{"compound": "monoclinic hafnium dioxide", "space_group": "P2_1/c", "system": "Al–Nb defect pair (AlHf–NbHf), ground-state configuration in each charge state", "method": "DD-r²SCAN", "remark": "the pair may not be bound; the supercell may bias an open shell's anisotropy; not checked against measurements", "sensitivity of the defect formation energy to biaxial tensile strain in the (001) plane, charge state -2, electron chemical potential at the VBM [meV/%]": 102, "slope of defect formation energy vs. tensile strain, uniaxial stress along [100], charge -2, Fermi level at the valence band edge [meV/%]": -94}
{"compound": "α-aluminium oxide", "space_group": "R-3c", "system": "Ca–Cl defect pair (CaAl–ClO), ground-state configuration in each charge state", "method": "DD-r²SCAN", "remark": "the supercell may bias an open shell's anisotropy; not checked against measurements", "sensitivity of the defect formation energy to biaxial tensile strain in the (001) plane, charge state +1, electron chemical potential at the VBM [meV/%]": -580, "strain sensitivity of the defect formation energy under [100] uniaxial tensile stress, signed minimum over orientations (q = +1, Fermi level at VBM) [meV/%]": -249, "max ∂E_form/∂ε for [100] uniaxial stress, tension positive, maximum taken over orientations, charge state q = +1, ε_F = VBM [meV/%]": -150}